Simulation summary

## Ti(0001)/SrF2(111) junction
r2SCAN+rVV10 results
remark: this method failed a lab check: work of separation
work of separation: 0.761 J/m²

## Sr(10-10)/SrS(100) junction
r2SCAN+rVV10 results
shortest interatomic distance across the interface: 2.97 angstrom
dipole-induced potential shift at the interface: 0.678 eV

## LaSn3(100)/CaO(100) junction
r2SCAN+rVV10 results
remark: this method failed a lab check: work of separation
work of separation: 1.10 J/m²

## 1L arsenene contacted by TiN(100)
r2SCAN+rVV10 with HSE06 band edges results
remark: this method failed a lab check: a barrier's change between two contacts, against spectra
ΦBn: 0.196 eV
ΦBp: 1.91 eV

## Ge/Zn0.25Mg0.75S0.75Se0.25 grown on GaAs(110)
HSE06 + SOC results
remark: this method failed a lab check: barrier for electrons
conduction band lineup (Zn0.25Mg0.75S0.75Se0.25 measured from Ge): 0.307 eV

## SrHfO3(101) deposited on Sr2TiO4(001)
r2SCAN+rVV10 with HSE06 band edges results
valence band lineup (SrHfO3 measured from Sr2TiO4): 0.0215 eV
conduction band lineup (SrHfO3 measured from Sr2TiO4): 2.23 eV

## hexagonal ZnS(10-10) [4H polytype]/Cu2HgSiS4(010) junction
r2SCAN+rVV10 results
work of separation: 0.554 J/m²
shortest interatomic distance across the interface: 2.28 angstrom
dipole-induced potential shift at the interface: 0.315 eV

## NbW9 (Cmmm), (010) surface
r2SCAN meta-GGA results
workfunction: 4.78 eV

## VW4B3 (Cmcm)
r2SCAN meta-GGA results
bulk modulus B0: 332 GPa

## ordered IrGa0.5Al0.5 (P4/mmm)
DFT (PBEsol) results
magnetic moment: 0.00 μB/atom

## Ti5Ga2N (I4/mmm)
r2SCAN meta-GGA results
magnetic moment: 0.00 μB/atom

## CdS0.5625Te0.4375/Hg0.5Zn0.5Te on ZnTe(001)
HSE06 + SOC results
conduction band lineup (Hg0.5Zn0.5Te measured from CdS0.5625Te0.4375): 0.109 eV
valence band lineup (CdS0.5625Te0.4375 measured from Hg0.5Zn0.5Te): -0.717 eV
computed bandgap of CdS0.5625Te0.4375: 1.29 eV
computed bandgap of Hg0.5Zn0.5Te: 0.685 eV

## In0.75Ga0.25As/In0.25Al0.75As0.5625Sb0.4375 on InP(001)
HSE06 + SOC results
conduction band lineup (In0.25Al0.75As0.5625Sb0.4375 measured from In0.75Ga0.25As): 1.10 eV
valence band lineup (In0.75Ga0.25As measured from In0.25Al0.75As0.5625Sb0.4375): -0.0570 eV
computed bandgap of In0.75Ga0.25As: 0.448 eV
computed bandgap of In0.25Al0.75As0.5625Sb0.4375: 1.49 eV

## I41/amd TiO2(112) on F-43m GaP(110), fit 2
r2SCAN+rVV10 results
work of separation: 0.400 J/m²
shortest interatomic distance across the interface: 1.86 angstrom
dipole-induced potential shift at the interface: -0.0296 eV

## CaI2(0001)/hexagonal BN(0001) junction
r2SCAN+rVV10 results
work of separation: 0.227 J/m²
shortest interatomic distance across the interface: 3.62 angstrom
dipole-induced potential shift at the interface: 0.108 eV

## LaS(100)/Pd3Sn(111) junction
r2SCAN+rVV10 results
work of separation: 1.95 J/m²
shortest interatomic distance across the interface: 2.72 angstrom
Φ(LaS) − Φ(Pd3Sn): -2.76 eV

## Pt2B(10-10)/AlN(10-10) junction
r2SCAN+rVV10 results
shortest interatomic distance across the interface: 1.43 angstrom
dipole-induced potential shift at the interface: 1.17 eV

## LiOH(001) deposited on ferroelectric orthorhombic HfO2(100)
r2SCAN+rVV10 with HSE06 band edges results
valence band lineup (LiOH measured from HfO2): -0.102 eV
conduction band lineup (LiOH measured from HfO2): 0.0440 eV

## KH(100) deposited on Sr2TiO4(001), fit 2
r2SCAN+rVV10 with HSE06 band edges results
valence band lineup (KH measured from Sr2TiO4): -0.117 eV
conduction band lineup (KH measured from Sr2TiO4): 0.855 eV

## KNbO3/KSbO3 grown on SrTiO3(001)
a dielectric-dependent hybrid + SOC results
remark: this method failed a lab check: barrier for electrons
conduction band lineup (KSbO3 measured from KNbO3): -1.92 eV

## TiO2(112) [I41/amd]/MgSc2S4(100) junction, fit 2
r2SCAN+rVV10 results
work of separation: 1.27 J/m²
shortest interatomic distance across the interface: 2.00 angstrom
dipole-induced potential shift at the interface: -0.783 eV

## WS2 on MoTe2
HSE06 with r2SCAN's spin-orbit shift results
computed bandgap of MoTe2: 1.37 eV
computed bandgap of WS2: 2.04 eV

## Pt(110)/NdGaO3(001) junction
r2SCAN+rVV10 results
remark: this method failed a lab check: work of separation
work of separation: 2.03 J/m²

## GaSb/In0.8125Al0.1875As on In0.555Ga0.445As(001)
HSE06 + SOC results
conduction band lineup (In0.8125Al0.1875As measured from GaSb): -0.777 eV
valence band lineup (GaSb measured from In0.8125Al0.1875As): 0.874 eV
computed bandgap of GaSb: 0.653 eV
computed bandgap of In0.8125Al0.1875As: 0.749 eV

## Ta(110) on top of MgF2(110) (rutile structure)
r2SCAN+rVV10 results
vertical distance across the interface: 2.19 angstrom

## Fd-3m MgAl2O4(110) on Amm2 BaTiO3(010), fit 2
r2SCAN+rVV10 results
work of separation: 2.70 J/m²
shortest interatomic distance across the interface: 1.84 angstrom
dipole-induced potential shift at the interface: 0.499 eV

## Ge(001)–Mg interface
r2SCAN with HSE06 band edges results
ΦBn: 0.408 eV
ΦBp: 0.244 eV

## InxGa1−xAs (x = 0.25)/InxGa1−xAs (x = 0.0625) grown on GaAs(001)
HSE06 + SOC results
conduction band lineup (In0.0625Ga0.9375As measured from In0.25Ga0.75As): 0.165 eV
valence band lineup (In0.25Ga0.75As measured from In0.0625Ga0.9375As): 0.0765 eV
computed bandgap of In0.25Ga0.75As: 0.950 eV
computed bandgap of In0.0625Ga0.9375As: 1.19 eV

## Sb2Te3(0001)/Ag5SbS4(010) junction, fit 2
r2SCAN+rVV10 results
work of separation: 0.260 J/m²
shortest interatomic distance across the interface: 3.35 angstrom
dipole-induced potential shift at the interface: -0.279 eV

## hexagonal ZnS(0001)A [4H polytype]/Li2Te(111) junction
r2SCAN+rVV10 results
work of separation: 0.608 J/m²
shortest interatomic distance across the interface: 2.23 angstrom
dipole-induced potential shift at the interface: 0.669 eV

## Au(111)/K2PdCl6(111) junction
r2SCAN+rVV10 results
shortest interatomic distance across the interface: 2.64 angstrom
dipole-induced potential shift at the interface: -0.613 eV

## LuB3 (Pmc21)
r2SCAN meta-GGA results
V/N: 10.4 Å^3/atom